Computed values

ordered Bi2Se1.5S1.5 (Pmc2_1), electrons in the conduction band / r²SCAN+SOC (remark: The undoped crystal's own electrons and holes change the coefficient by 10 μV/K or more up to 10¹⁸ per cm³ at 900 K, and the second set's often at heavier doping and lower temperature too. Those values hang on the gap, and on giving electrons and holes the same relaxation time. r2SCAN usually makes a gap too narrow. HSE06 gives these bands a gap of 1.11 eV) / thermopower at 600 K for a doping level of 1e+18 cm⁻³ -578 μV K⁻¹ / thermopower at 600 K for a doping level of 1e+19 cm⁻³ -381 μV K⁻¹ / thermopower at 600 K for a doping level of 1e+20 cm⁻³ -188 μV K⁻¹ / thermopower at 600 K for a doping level of 1e+21 cm⁻³ -51 μV K⁻¹
CoSb2-type RhP2, electrons in the conduction band / HSE06+SOC / peak relaxation-time-normalized power factor at 300 K 16 ×10¹⁰ W/(m K² s) / peak relaxation-time-normalized power factor at 600 K 47 ×10¹⁰ W/(m K² s) / peak relaxation-time-normalized power factor at 900 K 74 ×10¹⁰ W/(m K² s)
Ba4As2O (I4mm) / r²SCAN and r²SCAN+rVV10 / total (electronic + ionic) dielectric constant 35.4
BaGe2F6 (C2/c) / r2SCAN meta-GGA / barium phonon band centre 96 cm⁻¹ / germanium phonon band centre 183 cm⁻¹ / fluorine phonon band centre 260 cm⁻¹
Li5NbO5 (C2/c), electrons in the conduction band / HSE06+SOC / thermopower at 300 K for a doping level of 1e+18 cm⁻³ -479 μV K⁻¹ / thermopower at 300 K for a doping level of 1e+19 cm⁻³ -284 μV K⁻¹ / thermopower at 300 K for a doping level of 1e+20 cm⁻³ -113 μV K⁻¹ / thermopower at 300 K for a doping level of 1e+21 cm⁻³ -45 μV K⁻¹
Y4Al2O9 (P21/c) / r2SCAN meta-GGA / F_vib(50 K) 70 meV/atom / F_vib(100 K) 69 meV/atom / F_vib(200 K) 61 meV/atom / F_vib(298 K) 45 meV/atom / F_vib(600 K) -37 meV/atom / F_vib(1000 K) -202 meV/atom
TlZn(SO4)Cl (P2_1/c) / r2SCAN meta-GGA (remark: without LO-TO splitting) / highest Γ-point phonon frequency 1202 cm⁻¹
ordered Mg0.5Cd0.5Se (Pmc2_1) / r²SCAN+rVV10 and r²SCAN / stiffness coefficient c44 13.4 GPa / stiffness coefficient c55 13.4 GPa / stiffness coefficient c66 14.5 GPa
NbGe2 (P6_222), temp. 600 K / r2SCAN meta-GGA / frequency ω at which the normalized cumulative κL reaches 50% 84 cm⁻¹ / frequency ω at which the normalized cumulative κL reaches 90% 181 cm⁻¹
Ba2Nb2O7 (Cmc2_1), temp. 300 K / r2SCAN meta-GGA / κL ∥ a (within one 100 nm grain) 3.8 W/(m·K) / intragrain lattice thermal conductivity along b for a grain size of 100 nm 0.87 W/(m·K) / lattice thermal conductivity κL of an individual 100 nm crystallite along the c axis 1.8 W/(m·K)
Hf2NbC3 (P-3m1) / r2SCAN meta-GGA / maximum phonon energy 88 meV
LaAlH6 (R-3m), electrons in the conduction band / HSE06+SOC / peak relaxation-time-normalized power factor at 300 K 15 ×10¹⁰ W/(m K² s) / peak relaxation-time-normalized power factor at 600 K 56 ×10¹⁰ W/(m K² s) / peak relaxation-time-normalized power factor at 900 K 110 ×10¹⁰ W/(m K² s)
Sr3WO6 (R-3), temp. 600 K / r2SCAN meta-GGA / κL ∥ a (within one 100 nm grain) 2.2 W/(m·K) / intragrain lattice thermal conductivity along b for a grain size of 100 nm 2.2 W/(m·K) / lattice thermal conductivity κL of an individual 100 nm crystallite along the c axis 1.9 W/(m·K)
Cs3AlO3 (P21/c) / r2SCAN meta-GGA / F_vib(50 K) 45 meV/atom / F_vib(100 K) 38 meV/atom / F_vib(200 K) 16 meV/atom / F_vib(298 K) -16 meV/atom / F_vib(600 K) -152 meV/atom / F_vib(1000 K) -390 meV/atom
InPO4·H2O (P-1), free holes / HSE06+SOC (remark: The holes are so heavy that they may hop rather than move in bands, which the calculation assumes) / thermopower at 900 K for a doping level of 1e+18 cm⁻³ 834 μV K⁻¹ / thermopower at 900 K for a doping level of 1e+19 cm⁻³ 636 μV K⁻¹ / thermopower at 900 K for a doping level of 1e+20 cm⁻³ 438 μV K⁻¹ / thermopower at 900 K for a doping level of 1e+21 cm⁻³ 240 μV K⁻¹
Pb2GdAl3O8 (Pn-3m) / r2SCAN meta-GGA (remark: without LO-TO splitting) / highest Γ-point phonon frequency 991 cm⁻¹
TlHgO (C2/m), temp. 300 K / r²SCAN+rVV10 / phononic part of the thermal conductivity for heat flow along the crystallographic a axis 2.7 W/(m·K) / κph ∥ b 1.4 W/(m·K) / κph ∥ c 1.9 W/(m·K)
BiMg2O2(PO4) (Cmcm) / r2SCAN meta-GGA (remark: without LO-TO splitting) / highest Γ-point phonon frequency 1140 cm⁻¹
BeTe (R-3m), temp. 600 K / r²SCAN+rVV10 / frequency ω at which the normalized cumulative κL reaches 50% 56 cm⁻¹ / frequency ω at which the normalized cumulative κL reaches 90% 104 cm⁻¹
Ca2ScAlSe5 (Cmc2_1) / r2SCAN meta-GGA / frequency ω of the strongest infrared-active mode 179 cm⁻¹ / IR intensity of the most intense mode 813 km/mol / infrared intensity sum 3509 km/mol / highest polar LO phonon frequency 440 cm⁻¹
ZnZrNb2O8 (P2) / r2SCAN meta-GGA (remark: without LO-TO splitting) / highest Γ-point phonon frequency 832 cm⁻¹
SmAuSn (P6_3mc) / HSE06 hybrid DFT / undoped Seebeck coefficient α at 300 K (scattering rate ∝ DOS) 110 μV K⁻¹ / undoped Seebeck coefficient α at 600 K (scattering rate ∝ DOS) 97 μV K⁻¹ / undoped Seebeck coefficient α at 900 K (scattering rate ∝ DOS) 71 μV K⁻¹
CaLa2PtO6 (P2_1/c) / r2SCAN meta-GGA / F_vib(50 K) 57 meV/atom / F_vib(100 K) 55 meV/atom / F_vib(200 K) 44 meV/atom / F_vib(298 K) 24 meV/atom / F_vib(600 K) -74 meV/atom / F_vib(1000 K) -260 meV/atom
YFeF6 (Fm-3m) / r²SCAN+U / distance to the convex hull 59 meV/atom / density 3.10 g cm⁻³